formula	symmetry	method	minimum optical phonon frequency ω_min at the Γ point (imaginary modes negative) [1/cm]
In6MoO12	R-3	CHGNet 0.3.0 (machine-learned potential)	19.59